compound, system, theory, remark, result
gaseous TiF2Cl2, name: dichlorodifluorotitanium, CCSD(T)//ωB97X-D3(BJ), -, vertical IE 12.27 eV
gaseous SnH2(thf), name: dihydrido(tetrahydrofuran)tin, CCSD(T)//ωB97X-D3(BJ), not checked against measurements, vertical IE 7.76 eV; adiabatic IE to a weakly bound cationic complex of fragments 6.70 eV; adiabatic electron affinity (anion is a weakly bound complex of fragments) 0.74 eV; vertical detachment energy of the anion (weakly bound fragments) 1.42 eV